DFT results

Task: estimate the r2SCAN shifted to the HSE06 gap result for Ag2 F2 O1 (C2/m).
Answer: computed optical absorption onset relative to E_g 0.21 eV, threshold energy for direct absorption of 10 per micrometer 2.12 eV, optical absorption coefficient for vertical transitions at a wavelength of 589 nm 8.2 per μm and theoretical maximum power conversion efficiency of a 0.5 μm thick solar cell from direct absorption 24.6 %